rhombohedral ordered GaP₀.₅Sb₀.₅ (R3̄m), using the In₂PSb cell parameters; PBE; density of states N(E) averaged over approximately EF ± 0.2 eV: 0.542 states/eV per atom; average Fermi velocity: 7.715 10⁵ m/s
cubic NdO₂ (neodymium dioxide) (Fm3̄m), under 4 GPa pressure; PBEsol+U; density of states N(E) averaged over approximately EF ± 0.2 eV: 1.765 states/eV per atom; average Fermi velocity: 1.623 10⁵ m/s; spin polarization near EF: 9.42 %; largest local magnetic moment (spin contribution): 2.758 μ_B
RbBiO3 (Pm-3m); PW91 (remark: doubtful); density of states N(E) averaged over approximately EF ± 0.2 eV: 0.500 states/eV per atom
trigonal IrOTe (P3m1); r²SCAN+rVV10; density of states N(E) averaged over approximately EF ± 0.2 eV: 0.957 states/eV per atom; average Fermi velocity: 2.508 10⁵ m/s
rhombohedral Sr₂N (strontium subnitride) (R3̄m); WC; density of states N(E) averaged over approximately EF ± 0.2 eV: 0.322 states/eV per atom; average Fermi velocity: 4.645 10⁵ m/s
SrMnSi2 (I4/mmm), at 4 GPa; SCAN (remark: doubtful); density of states N(E) averaged over approximately EF ± 0.2 eV: 0.589 states/eV per atom
rhombohedral ordered InP₀.₅Sb₀.₅ (R3m); LDA (remark: doubtful); density of states N(E) averaged over approximately EF ± 0.2 eV: 0.050 states/eV per atom
trigonal VMoCl₆ (P3̄1m), (101̄0) biaxial strain, ε = +2%; rVV10; density of states N(E) averaged over approximately EF ± 0.2 eV: 0.577 states/eV per atom; spin polarization near EF: 74.66 %; largest local magnetic moment (spin contribution): 1.550 μ_B; E_strain: 3.249 meV atom⁻¹; mean in-plane normal stress in the tension-positive convention: 0.990 GPa
auricupride (Cu₃Au); LDA; density of states N(E) averaged over approximately EF ± 0.2 eV: 0.247 states/eV per atom
rhombohedral ordered In₀.₅Al₀.₅P₀.₅Sb₀.₅ (R3m), biaxially strained by +4.5% in the (0001) plane, cell otherwise fixed; LDA; density of states N(E) averaged over approximately EF ± 0.2 eV: 0.055 states/eV per atom; E_strain: 41.30 meV atom⁻¹; mean in-plane normal stress in the tension-positive convention: 5.067 GPa
CdCuO2 (R3m), +1% uniaxial strain along [0001], other dimensions held; LDA; density of states N(E) averaged over approximately EF ± 0.2 eV: 0.823 states/eV per atom; average Fermi velocity: 1.892 10⁵ m/s; largest local magnetic moment (spin contribution): 0.000 μ_B
Ni2GeSi (Pmn21), +1% uniaxial strain along [100]; r2SCAN; density of states N(E) averaged over approximately EF ± 0.2 eV: 0.259 states/eV per atom
TaWGe4 (Cmmm); RPBE; density of states N(E) averaged over approximately EF ± 0.2 eV: 0.275 states/eV per atom
cubic lanthanum titanium trioxide; revPBE; density of states N(E) averaged over approximately EF ± 0.2 eV: 0.442 states/eV per atom
tetragonal Ni₄ZnAl₃ (P4/mmm); PBEsol; density of states N(E) averaged over approximately EF ± 0.2 eV: 0.470 states/eV per atom
orthorhombic Au₂GaSb (Pmn2₁); PBEsol; density of states N(E) averaged over approximately EF ± 0.2 eV: 0.384 states/eV per atom